{"compound": "low quartz (silicon dioxide)", "system": "element: Si, hole: whole", "method": "r2SCAN, with a whole hole", "first inflection point of the Si K-edge with a full core hole [eV]": 1847.5, "photon energy of the first Si K-edge NEXAFS peak (FCH) [eV]": 1848.0, "cross-section σ at the first silicon K-edge NEXAFS peak with a full 1s hole [Mb]": 0.813, "Si K-edge XANES main peak position with a full core hole [eV]": 1848.0}
{"compound": "cubic potassium silicofluoride", "system": "element: Si, hole: whole", "method": "r2SCAN, with a whole hole", "first inflection point of the Si K-edge with a full core hole [eV]": 1850.2, "photon energy of the first Si K-edge NEXAFS peak (FCH) [eV]": 1853.1, "cross-section σ at the first silicon K-edge NEXAFS peak with a full 1s hole [Mb]": 0.998, "Si K-edge XANES main peak position with a full core hole [eV]": 1853.1}